First-principles data

compound; case; method; remark; result
one Hf atom filling a monovacancy 1.8 Å beneath the Ir(100) surface; -; RPBE on rescaled rev-vdW-DF2 geometries; "the same calculation in rev-vdW-DF2 missed its lab check on pure metals; the real surface reconstructs, unlike this one"; "E_sub (Hf replacing Ir, solid Hf and Ir as references) -2.57 eV; E_seg (vs. equivalent site 3.8 Å deep, negative when this site is preferred) -0.44 eV"
the reaction Al(N(CH3)2)3* + Co(tmeda)Cl2* → Al(N(CH3)2)3Cl* + Co(tmeda)Cl* on Al/Co-terminated CoAl(110); tmeda: tetramethylethylenediamine; optB88-vdW//rev-vdW-DF2; "the same calculation in rev-vdW-DF2 missed its lab check; close to its periodic image, so may depend on the cell's size; the barrier may be far too high, as the path may not begin at the reactant's lowest pose; no saddle, as the path falls straight to the products"; barrier along the proposed path, relative to the separately adsorbed reactants 0.87 eV
Re(0001) without adsorbates; recoil ejection of Re from the surface, 11.34 eV of kinetic energy imparted along the outward normal to the outermost Re, bound to the surface by 9 Re–Re bonds, 0.79 nm² supercell at 0 K, one MD run; r²SCAN molecular dynamics; -; "increase in potential energy at t = 167.72 fs 9.85 eV; increase in potential energy at t = 215.72 fs 10.05 eV; increase in potential energy at t = 275.72 fs 10.42 eV"
intact Ga–O bond near the amorphous Al2O3/amorphous InGa3Zn2O8 interface; 1.3 Å into the amorphous Al2O3 from interface 1, total charge 0, reaction: among the atoms of Ga-O + H2, a step that breaks H-H and forms O-H and Al-H; HISS; "one path at one site in one model; a more direct path may be much lower; a higher saddle may be missing; not checked against measurements"; TS energy referenced to the separated reactants, neutral site and gas-phase H2 2.42 eV
the gas-phase dissociation n-C4H10 → nPr + CH3; parent molecule: butane; r²SCAN-D4//ωB97X-D3(BJ); not checked against measurements; BDE(0 K) 3.38 eV
trigonal yttrium oxyfluoride; point defect Gd_Y; HSE06 hybrid DFT; "a charge may not be stable; the carriers may be the host's own; the host's gap may be too narrow; 4f levels left out"; "(2−/−) double acceptor level above the valence band 6.31 eV; (2−/−) double acceptor level below the conduction band 0.31 eV"
aluminum nitride; point defect Hf_Al, q = +1, defect density 1×10²⁰ cm⁻³, without phonon-carrier scattering; r²SCAN + T-matrix and Boltzmann transport; this method missed its lab check on dopants that give free carriers; "average phonon-defect scattering rate at 2 THz due to the mass difference only 6.5 ns⁻¹; average phonon-defect scattering rate at 3 THz due to the mass difference only 110 ns⁻¹; average phonon-defect scattering rate at 4 THz due to the mass difference only 560 ns⁻¹; average phonon-defect scattering rate at 6 THz due to the mass difference only 91 ns⁻¹; average phonon-defect scattering rate at 8 THz due to the mass difference only 56 ns⁻¹; average phonon-defect scattering rate at 12 THz due to the mass difference only 75 ns⁻¹"
gaseous Ru(O)H; name: hydridooxoruthenium; ωB97X-D3(BJ); -; "Ru Hirshfeld charge 0.45 e; O Hirshfeld charge -0.34 e; H Hirshfeld charge -0.11 e; spin population (Hirshfeld) of the ruthenium atom 2.40; spin population (Hirshfeld) of the oxygen atom 0.59; spin population (Hirshfeld) of the hydrogen atom 0.01"